| formula | symmetry | case | functional | remark | result |
|---|---|---|---|---|---|
| SiFI3 on the Si-terminated PtSi(011) surface (axes b < a < c) | - | - | rev-vdW-DF2 | a pose with a barely broken bond is lower; some starts fell apart, so it may be short-lived | ΔE$_{ZPE}$ upon adsorption 0.01 eV; net QTAIM charge on the adsorbate 0.02 e; adsorbate-induced work function change, one adsorbate per 1.58 nm² 0.03 eV; maximum harmonic vibrational wavenumber of the adsorbate 855 1/cm |
| amorphous In-Zn-O with In:Zn = 1:1 | - | O atom (bonded to 3 In; to 4 In without the defect; 2.46 Å from the defect) at an O vacancy holding two H (charge +2; as one H on metal and a hydroxyl; the missing O was bonded to 4 In; nearest metals In at 2.0 Å, In at 2.1 Å, In at 2.4 Å, In at 2.6 Å and In at 3.5 Å) | r2SCAN | not checked against measurements; a learned potential made the glass; without the cell's charged background, about 0.2 eV higher per unit of positive charge; with the core hole its sign may differ | initial-state O 1s binding energy relative to the average for oxygen in the defect-free film -0.13 eV; O 1s binding energy shift in the initial-state approximation, relative to the same atom without the defect 0.12 eV |
| (100) Mo$_{3}$Si surface | Pm$\bar{3}$n, #223 | outer planes as cut: Mo/Mo2Si/Mo/Mo2Si at depths of 0.0/1.2/2.4/3.7 Å | r²SCAN+rVV10//rev-vdW-DF2 | not checked against measurements | work function 4.05 eV |
| β-Si$_{3}$N$_{4}$ | - | nearest-neighbor C$_\text{N}$–H$_\text{i}$ pair, charge -1, spin 1/2, on the N site with 3 Si at a mean 1.74 Å, about Cs symmetry, nucleus: H with 1 C at 1.11 Å, part of the defect, 4.66 Å from the atom with the most spin | HSE06 | this charge is never the stable one | ¹H HFC A$_{xx}$ (principal value of smallest magnitude) 13.9 MHz; median-magnitude eigenvalue of A(¹H) 14.1 MHz; largest-magnitude principal value of the ¹H hyperfine tensor 16.6 MHz |